According to HSE06+D3, dichlorine tetroxide (P212121, orthorhombic) has a computed minimum direct energy gap of 5.27 eV and a crystal density of 2.06 g/cm³.